Computed values

Task: estimate the GLLB-SC result for Ca1 Cd1 F1 P1 in P4/nmm, #129 (remark: doubtful).
Answer: m_h* (harmonic average over directions) 0.535 m_e

Q: What does LAK give for GeBr4 in P-43m (+4.5% biaxial strain in the (001) plane) (remark: doubtful)?
A: The electron effective mass m* is 0.59 m_e.